Calculated properties

When C8H18N2O4 [C2/m] is calculated with vdW-DF (remark: doubtful), the mean electron effective mass is 5.16 m_e.

We ran DFT-PBEsol on Ag2AuTe2 [C2/m, #12] (-2.4% biaxial strain in the (010) plane) and found that its volume is 22 Å³/atom.

We ran N12 on Ag5Y4Sr [P4/mmm, #123] and found that its volume is 24 Å³/atom.

When tetragonal WO3 [P4/ncc, #130] (+1.5% uniaxial strain along [001]) is calculated with WC, the calculated band gap is 0.9 eV. Experiment gives WO3 (P21/c) a band gap of 2.7 eV (n-type).

When Al3Co4Si [P4/mmm, #123] (at 5 GPa) is calculated with DFT (r2SCAN), the net magnetic moment is 0.2 μB/atom.

We ran DFT (r2SCAN) on GaScRbF7 [Amm2, #38] (+2.4% uniaxial strain along [001], other dimensions held) and found that its calculated band gap is 5.6 eV.

When SnPSe [Pnna] (-1% biaxial strain in the (001) plane) is calculated with r2SCAN+rVV10, the lattice constant a is 5.258 Å, the lattice constant b is 10.50 Å, the lattice constant c is 11.95 Å, the density is 4.606 g/cm³, the mean distance to the nearest neighbour is 2.420 Å and the shortest distance from Sn to its first shell of neighbours is 2.529 Å.

When AuK5Cl4 [C2/m, #12] is calculated with DFT-PBEsol (remark: doubtful), the mean electron effective mass is 0.84 m_e.